Calculated properties

Formula; Symmetry; Method; Highest polar longitudinal frequency [cm-1]; expt.
CaF2; Pnma; DFT (r2SCAN); 511; CaF2 (fluorite, Fm-3m): zone-centre LO phonon 472 cm⁻¹ (80 K)